Relaxed structures from a DFT study of these cases:
- bulk wurtzite ZnO; stress-free
- bulk NiAs-type WN; stress-free
- a shorted capacitor of wurtzite ZnO (0001) between N-ended WN(0001) electrodes; 8 cation planes thick, NiAs-type WN strained to fit the film, abrupt single-domain model

They can include metastable forms, forms that only their symmetry keeps from distorting, and reference structures, such as a clean host or a free molecule. Many lattices were held, and may come from another functional. Learned potentials proposed many of the starting structures, and made any amorphous part.

A periodic stack of film and electrode (16 N, 24 O, 12 W and 24 Zn atoms), relaxed in r2SCAN+rVV10 with its third lattice vector free:
76
Lattice="0 5.5898 0 -4.8409 2.7949 0 1.5949 0.0178 31.3602" pbc="T T T"
Zn -1.59 2.765 0.519
O -3.211 5.577 1.736
O 0.016 5.577 1.653
O -1.597 2.782 2.344
Zn -3.365 3.76 2.514
Zn -1.56 6.349 2.519
Zn -4.707 6.618 2.516
O -3.256 3.74 4.476
O 0.066 3.746 4.477
O -1.59 6.454 4.478
Zn -1.592 2.783 4.977
Zn -3.207 5.579 5.156
Zn 0.022 5.58 5.174
O -1.599 2.78 6.99
O -3.213 5.576 7.11
O 0.015 5.577 7.121
Zn -3.184 3.7 7.704
Zn -0.01 3.698 7.704
Zn -1.601 6.535 7.704
O -3.217 3.71 9.673
O -0.002 3.709 9.673
O -1.61 6.513 9.673
Zn -1.611 2.779 10.317
Zn -3.223 5.575 10.3
Zn 0.004 5.575 10.298
O -1.613 2.796 12.277
O -3.225 5.591 12.272
O 0.002 5.592 12.272
Zn -3.223 3.728 12.909
Zn 0 3.727 12.904
Zn -1.612 6.525 12.907
O -3.213 3.729 14.879
O -0.011 3.725 14.872
O -1.613 6.543 14.876
Zn -3.225 5.601 15.493
Zn 0.002 5.595 15.48
Zn -1.609 2.803 15.559
O -3.242 5.605 17.449
O -0.015 5.591 17.432
O -1.627 2.802 17.546
Zn -3.281 3.754 18.129
Zn -1.621 6.485 18.15
Zn 0.017 3.757 18.169
N 0.84 1.372 20.013
N 0.799 4.201 20.036
N -1.584 5.616 20.03
N -1.581 2.806 20.209
W 0.1 2.779 21.342
W -2.419 4.256 21.279
W 0.045 5.614 21.285
W -2.432 6.972 21.273
N -0.774 4.19 22.74
N -0.782 1.41 22.772
N -3.201 2.814 22.797
N -3.197 5.604 22.839
W -2.347 4.197 24.215
W 0.001 5.577 24.218
W -2.361 7.013 24.214
W -0.011 2.827 24.294
N 0.843 1.403 25.571
N -1.585 2.812 25.649
N 0.853 4.2 25.607
N -1.591 5.607 25.651
W -2.457 4.151 27.068
W 0.114 5.618 27.066
W -2.449 7.06 27.068
N -0.731 1.477 28.119
N -0.755 4.146 28.121
N -3.284 5.614 28.137
N -3.195 2.809 28.438
W -0.003 2.822 29.226
Zn -3.228 2.804 30.516
O -0.053 1.214 30.65
O 1.394 3.548 30.65
O -1.342 3.636 30.654
Zn -1.613 5.595 31.079
